We ran r2SCAN+U on FrZnVF6 in #74 and found that its magnetic moment is 0.00 μB per atom. We ran r2SCAN+U+rVV10 on CoTiI6 in C2/m and found that its magnetic moment is 0.00 μB per atom.